Computed values

Formula & Symmetry & System & Functional & Remark & ¹²⁵Te isotropic hyperfine parameter a [MHz] & Anisotropic ¹²⁵Te hyperfine constant b (A∥ = a + 2b) [MHz] \\
\hline
zinc-blende GaAs & F-43m & Te on As's site next to a vacancy of Ga, charge 0, spin 1, about C3v symmetry, nucleus: Te with 3 Ga at 2.64 Å, part of the defect, 3.68 Å from the atom with the most spin & DD-PBE0 on HSE06 geometries & the ground state is unsure; probably depends on the cell's size; rough, as it's sensitive to the k-mesh; the isotropic part lacks core polarization & 27.5 & 4.58 \\